DFT results

1. oxidative attack of aqueous HO2⁻ on the Si–Ge bond of the SiF3–Ge(SiH3)3 cluster model of SiGe, 3 additional explicit water molecules, 1 M etchant, stepwise oxidation, alternative to the lowest pathway found: ωB97M-V/SMD//B3LYP-D4 (remark: this method missed its lab check; ωB97M-V's barriers for Ge and SiGe are far above those from measured etch rates) Gibbs energy barrier at 25 °C (largest rise from the reactants or any minimum reached first) 39.7 kJ/mol
2. Si–Si bond scission by NH2O⁻ in water for the silicon model cluster SiH2F–SiH3, explicit solvation by 3 further H2O, 1 mol dm⁻³ etchant, by an associative mechanism: ωB97M-V/SMD//B3LYP-D4 (remark: this method missed its lab check; rough, as its top isn't a saddle) Gibbs energy barrier at 25 °C (largest rise from the reactants or any minimum reached first, even off the path) 75.8 kJ/mol, log10 of the Eyring rate per bond in s⁻¹ (25 °C, 1 mol/L of etchant) -0.5, log10 of the second-order Eyring rate constant per bond in L mol⁻¹ s⁻¹ (25 °C, dilute limit) 7.9